When a Re_{Al} center in alpha-Al2O3 (in its lowest form at each charge) is calculated with HSE06 (remark: not checked against measurements), the relaxation volume (charge state +1, electron reservoir at the VBM) is 8.0 Å3 and the relaxation volume in charge state +1 with the Fermi level at the conduction band minimum is 16.2 Å3. We ran HSE06 on a nearest-neighbor Sn_{Hf}–C_{O} pair in monoclinic HfO2 (space group P2_1/c) (in its lowest form at each charge) (remark: not checked against measurements) and found that its relaxation volume (charge state +2, electron reservoir at the VBM) is 7.4 Å3, its relaxation volume in charge state +2 with the Fermi level at the conduction band minimum is 7.5 Å3, its change in formation energy per unit tensile biaxial strain in the (001) plane for charge state +2 with the Fermi level at the valence band maximum is -66 meV/% and its strain derivative of the defect formation energy under uniaxial tension along [100], charge state +2, Fermi level at the VBM is 108 meV/%. When a nearest-neighbor H_{i}–Sc_{Ga} pair in hexagonal GaN (in its lowest form at each charge) is calculated with HSE06 (remark: not checked against measurements), the relaxation volume (charge state +1, electron reservoir at the VBM) is 8.6 Å3, the relaxation volume in charge state +1 with the Fermi level at the conduction band minimum is 14.7 Å3, the change in formation energy per unit tensile biaxial strain in the (001) plane for charge state +1 with the Fermi level at the valence band maximum is -202 meV/%, the strain derivative of the defect formation energy for uniaxial stress along [100] (tensile strain positive), charge state +1, E_F at the VBM, minimum over defect orientations is -87 meV/% and the upper limit over orientations of the formation energy vs. tensile strain slope, uniaxial stress along [100], charge +1, Fermi energy at the valence band edge is -60 meV/%. We ran r2SCAN on a nearest-neighbor Zn_{Al}–Mg_{Al} pair in wurtzite AlN (space group P6_3mc) (in its lowest form at each charge) (remark: not checked against measurements) and found that its relaxation volume in charge state 0 is 7.9 Å3, its strain derivative of the formation energy in charge state 0 under tensile biaxial strain in the (001) plane is -215 meV/%, its minimum ∂E_form/∂ε over orientations, uniaxial tension along [100] with lateral relaxation, charge state 0 is -110 meV/% and its dE_f/dε for uniaxial stress ∥ [100] (ε > 0 in tension, q = 0, max. over orientations) is -60 meV/%.